{"compound": "crystalline MoPd deposited on a-HfSiO4", "method": "r2SCAN with HSE06 band edges", "remark": "a learned potential made the glass; doubtful", "ΦBp [eV]": 4.289}
{"compound": "Al0.125Ga0.875As0.5625Sb0.4375/In0.125Al0.875As0.5625Sb0.4375 heterojunction, coherently strained to (001)-oriented InP", "method": "HSE06 with spin–orbit coupling", "conduction band offset of In0.125Al0.875As0.5625Sb0.4375 with respect to Al0.125Ga0.875As0.5625Sb0.4375 [eV]": 0.378, "valence band offset of Al0.125Ga0.875As0.5625Sb0.4375 with respect to In0.125Al0.875As0.5625Sb0.4375 [eV]": 0.335, "calculated bandgap of Al0.125Ga0.875As0.5625Sb0.4375 [eV]": 0.843, "calculated bandgap of In0.125Al0.875As0.5625Sb0.4375 [eV]": 1.556}
{"compound": "amorphous HfSiO4 on GaN", "method": "dielectric-dependent PBE0", "remark": "a learned potential made the glass", "calculated insulator band gap [eV]": 7.560}
{"compound": "orthorhombic BeSiN2(010)/low-BaSi2O5(100) heterointerface", "method": "r2SCAN+rVV10 with HSE06 band edges", "valence band offset of BeSiN2 with respect to BaSi2O5 [eV]": 2.46, "conduction band offset of BeSiN2 with respect to BaSi2O5 [eV]": 2.28}
{"compound": "crystalline AuNi deposited on a-HfO2, interfacial oxygen 7 nm⁻²", "method": "r²SCAN", "remark": "a learned potential made the glass", "metal work function after separation from the dielectric [eV]": 6.118, "unrelaxed interfacial separation energy per unit area [J/m²]": 2.440}
{"compound": "tetragonal SnO2(100)/zircon-type NbBO4(110) heterointerface", "method": "r2SCAN+rVV10 with HSE06 band edges", "valence band offset of SnO2 with respect to NbBO4 [eV]": 0.06, "conduction band offset of SnO2 with respect to NbBO4 [eV]": -1.39}
{"compound": "Cu3Au-type HfIr3(110)/B1 CdO(100) interface", "method": "r2SCAN+rVV10", "minimum interfacial distance [Å]": 2.04, "dipole-induced potential shift at the interface [eV]": 0.43}
{"compound": "CoSi/Si(111) metal-semiconductor junction, with interfacial Be", "method": "r²SCAN", "interfacial energy [J/m²]": 1.43}
{"compound": "Pm-3m TmMg(110) on P-3m1 BaMg2Bi2(0001)", "method": "r2SCAN+rVV10", "minimum interfacial distance [Å]": 2.84, "dipole-induced potential shift at the interface [eV]": 0.65}
{"compound": "I41/a BaWO4(001) on P-43m Cu3TaS4(100)", "method": "r2SCAN+rVV10 with HSE06 band edges", "valence band offset of BaWO4 with respect to Cu3TaS4 [eV]": -2.81, "conduction band offset of BaWO4 with respect to Cu3TaS4 [eV]": 0.56}
{"compound": "NbSn2/4H-SiC(000-1) metal-semiconductor junction", "method": "r2SCAN with HSE06 band edges", "remark": "this method failed its lab check", "ΦBn [eV]": 2.17, "ΦBp [eV]": 0.96}
{"compound": "Fm-3m VN(100) on Fm-3m Mg2Ge(110)", "method": "r2SCAN+rVV10 with HSE06 band edges", "remark": "this method failed a lab check: a barrier's change between two metals on one substrate", "ΦBn [eV]": 0.22, "ΦBp [eV]": 0.20}
{"compound": "Mg-terminated KMgF3(001) (cubic perovskite structure)–CuPd(110) interface", "method": "r2SCAN+rVV10 with HSE06 band edges", "ΦBn [eV]": 4.94}
{"compound": "AgNb0.25Ta0.75O3/K0.5Na0.5Ta0.75Nb0.25O3 heterojunction, coherently strained to (001)-oriented AgNb0.25Ta0.75O3", "method": "a dielectric-dependent hybrid with spin–orbit coupling", "remark": "this method failed a lab check: barrier for electrons", "conduction band offset of K0.5Na0.5Ta0.75Nb0.25O3 with respect to AgNb0.25Ta0.75O3 [eV]": 0.023}
{"compound": "hexagonal GaN(11-20)/zinc-blende BN(110) interface", "method": "r2SCAN+rVV10", "ideal work of separation [J/m²]": 0.74, "minimum interfacial distance [Å]": 1.56, "dipole-induced potential shift at the interface [eV]": -0.65}
{"compound": "cubic K2Pt(110)/cubic ScNiBi(110) heterointerface", "method": "r2SCAN+rVV10 with HSE06 band edges", "valence band offset of K2Pt with respect to ScNiBi [eV]": -1.79, "conduction band offset of K2Pt with respect to ScNiBi [eV]": -0.17}
{"compound": "CdTe/Cd0.75Hg0.25Te heterojunction, coherently strained to (001)-oriented CdTe", "method": "HSE06 with spin–orbit coupling", "conduction band offset of Cd0.75Hg0.25Te with respect to CdTe [eV]": -0.328, "valence band offset of CdTe with respect to Cd0.75Hg0.25Te [eV]": -0.134, "calculated bandgap of CdTe [eV]": 1.266, "calculated bandgap of Cd0.75Hg0.25Te [eV]": 0.805}
{"compound": "a-Hf0.8Zr0.2O2 in contact with GaN", "method": "dielectric-dependent PBE0", "remark": "a learned potential made the glass", "calculated insulator band gap [eV]": 6.065}
{"compound": "CuS2/Si(111) metal-semiconductor junction", "method": "r²SCAN", "interfacial energy [J/m²]": -0.41}
{"compound": "largely disordered Cu3Sr deposited on a-HfSiO4, interfacial oxygen 7 nm⁻²", "method": "r²SCAN", "remark": "a learned potential made the glass; this method failed its lab check", "effective work function (EWF) [eV]": 3.735}
{"compound": "P-4m2 Si3Ge(112) [diamond structure (110)] on I-42d CuAlSe2(110)", "method": "HSE06", "remark": "not checked against measurements", "valence band offset of Si3Ge with respect to CuAlSe2 [eV]": 0.87, "conduction band offset of Si3Ge with respect to CuAlSe2 [eV]": -0.59}
{"compound": "MgSe/In0.25Al0.75P0.5Sb0.5 heterojunction, coherently strained to (110)-oriented InP", "method": "HSE06 with spin–orbit coupling", "valence band offset of MgSe with respect to In0.25Al0.75P0.5Sb0.5 [eV]": -1.971, "calculated bandgap of MgSe [eV]": 3.533, "calculated bandgap of In0.25Al0.75P0.5Sb0.5 [eV]": 1.459}
{"compound": "Zr_Ti substitutional defect at the Si(110)/C49-TiSi2(021) interface", "system": "0.6×10¹⁴ cm⁻²", "method": "r²SCAN", "remark": "the contact is strongly strained; an idealized interface; this method failed its lab check", "segregation energy referenced to the C49-TiSi2 interior (negative favours the interface) [eV]": -0.64}
{"compound": "LaS on CdTe(001)", "method": "r²SCAN", "interfacial energy [J/m²]": -0.05}
{"compound": "rhombohedral ZnTiO3(10-14)/orthorhombic MgTi2O5(001) heterointerface", "method": "r2SCAN+rVV10 with HSE06 band edges", "valence band offset of ZnTiO3 with respect to MgTi2O5 [eV]": 0.21, "conduction band offset of ZnTiO3 with respect to MgTi2O5 [eV]": 0.52}
{"compound": "Al2O3(01−12) (corundum structure)–NiAl(110) interface", "method": "r2SCAN+rVV10", "remark": "this method failed a lab check: a work of adhesion's change between two substrates", "ideal work of separation [J/m²]": 1.20, "work of adhesion (lesser of the work of separation and twice the metal surface energy) [J/m²]": 1.20, "equilibrium contact angle [deg]": 113}
{"compound": "GeO2(110) (rutile structure)–NiAl(110) interface", "method": "r2SCAN+rVV10 with HSE06 band edges", "ΦBn [eV]": 0.67}
{"compound": "GaSb/InAs0.75P0.25 on GaSb(110)", "method": "HSE06 with spin–orbit coupling", "conduction band offset of InAs0.75P0.25 with respect to GaSb [eV]": -0.864, "valence band offset of GaSb with respect to InAs0.75P0.25 [eV]": 0.661, "calculated bandgap of GaSb [eV]": 0.593, "calculated bandgap of InAs0.75P0.25 [eV]": 0.391}
{"compound": "crystalline Ir3Ti on amorphous Al2O3", "method": "r²SCAN", "remark": "a learned potential made the glass", "metal work function after separation from the dielectric [eV]": 4.387, "unrelaxed interfacial separation energy per unit area [J/m²]": 2.904}
{"compound": "orthorhombic InS(101)/monoclinic V2O5(001) heterointerface", "method": "r2SCAN+rVV10 with HSE06 band edges", "valence band offset of InS with respect to V2O5 [eV]": 2.34, "conduction band offset of InS with respect to V2O5 [eV]": 1.39}
{"compound": "cubic ZnGa2O4(110)/orthorhombic Ag2SeO4(011) heterointerface", "method": "r2SCAN+rVV10 with HSE06 band edges", "valence band offset of ZnGa2O4 with respect to Ag2SeO4 [eV]": -0.46, "conduction band offset of ZnGa2O4 with respect to Ag2SeO4 [eV]": 1.93}
{"compound": "ZnS0.625Te0.375/Zn0.625Cd0.375S on ZnSe(001)", "method": "HSE06 with spin–orbit coupling", "conduction band offset of Zn0.625Cd0.375S with respect to ZnS0.625Te0.375 [eV]": -0.434, "valence band offset of ZnS0.625Te0.375 with respect to Zn0.625Cd0.375S [eV]": 1.037, "calculated bandgap of ZnS0.625Te0.375 [eV]": 2.031, "calculated bandgap of Zn0.625Cd0.375S [eV]": 2.634}